Compound, Space group, System, Functional, Result
InS (indium monosulfide), "Pnnm, orthorhombic", -, DFT-r2SCAN, lowest optical phonon at the zone centre (negative if imaginary) 41.26 cm⁻¹; mean electronic relative permittivity 7.840; long-wavelength refractive index (mean over directions) 2.800
intermetallic SrAu2Al3, "P6/mmm, hexagonal", -, DFT-HSE06, volume 20.0 Å³/atom
intermetallic Al2AuCu9, "P-3m1, trigonal", -, DFT-PBEsol, density of states within about 0.4 eV of the Fermi level 0.306 states/eV per atom; highest zone-centre vibration of the computed cell 300.2 cm⁻¹; energy of mixing from AuCu3 and AlCu3 in the Pm-3m structure 13.51 meV/atom
MgIn2HfO6 (magnesium indium hafnium oxide), "R3, rhombohedral", -3% uniaxial strain parallel to [11-20], DFT-HSE06, computed band gap 4.25 eV